DFT results

orthorhombic Ba3 Ga2 Si3 (Cmcm) was studied in r²SCAN, where its electron occupation of the 5p subshell per barium atom equals 5.9, its centre of gravity of the occupied Ba 5p states with respect to the Fermi energy equals -14.05 eV, its electron occupation of the 4s subshell per gallium atom equals 1.2, its centre of gravity of the occupied Ga 4s states with respect to the Fermi energy equals -6.96 eV, its electron occupation of the 4p subshell per gallium atom equals 2.4 and its centre of gravity of the occupied Ga 4p states with respect to the Fermi energy equals -3.68 eV.

Cs4U3Mo3O20 (P1) was studied in r²SCAN, where its elastic modulus c11 equals 46.7 GPa, its elastic modulus c12 equals 14.2 GPa, its elastic modulus c13 equals 16.1 GPa, its elastic modulus c22 equals 68.3 GPa, its elastic modulus c23 equals 28.6 GPa and its elastic modulus c33 equals 73.4 GPa.

Ga7AlSb8 (F-43m) was studied in GW (G0W0 from r2SCAN), where its VBM quasiparticle weight Z equals 0.77, its QP renormalization factor Z_CBM equals 0.78 and its calculated fundamental gap including spin–orbit effects equals 0.71 eV.

Within r²SCAN, shandite Co3InSnS2 is found to have an average net Bader charge per Co atom of 0.05 e, an average net Bader charge per In atom of 0.68 e, an average net Bader charge per Sn atom of 0.67 e and an average net Bader charge per S atom of -0.76 e.

La2Mg4NiAu (Amm2) was studied in r²SCAN, where its elastic modulus c11 equals 73.8 GPa, its elastic modulus c12 equals 48.0 GPa, its elastic modulus c13 equals 31.9 GPa, its elastic modulus c22 equals 73.1 GPa, its elastic modulus c23 equals 40.6 GPa and its elastic modulus c33 equals 99.4 GPa.

The 121Sb Mössbauer spectrum of Ba6Sb2I3Br (C2/m) was studied in r2SCAN+rVV10, where its chemical isomer shift of antimony with respect to InSb equals 1.10 mm/s, its Sb quadrupole coupling constant equals 1.43 mm/s, its electric field gradient V_zz at Sb equals -3.25 ×10²¹ V/m² and its asymmetry parameter of the electric field gradient at Sb equals 0.72.

Within r2SCAN+rVV10, trigonal La3 Sb2 Se1 (P-3m1) is found to have a lightness (L*) of 65, an a* coordinate in CIELAB color space of 0.00, a b* value of 0.00 and a CIELAB chroma C* of 0.00.

monoclinic Nb2 Ta8 Zr1 (C2/m) was studied in r²SCAN, where its ε_2^inter(3 eV) equals 16 and its ε_2^inter(5 eV) equals 18.